{"compound": "Na₃KTe₂O₆", "space_group": "P-3, trigonal", "method": "MS2", "remark": "doubtful: it includes the strain energy of another functional's geometry", "formation energy referenced to the P-3 phases of K₂TeO₃ and Na₂TeO₃ [meV/atom]": 28.86}